First-principles data

* Ba(O2)2 in P-1: PBE0 computed E_g^dir 3.36 eV, theoretical density 3.76 g/cm3, formation energy ΔE_cp relative to the most competing phases 57 meV per atom
* Cu2MnGeS4 in Pmn21: HSE06 computed E_g^dir 2.06 eV, computed E_g (with SOC) 2.06 eV; vs measured: band gap = 1.9 eV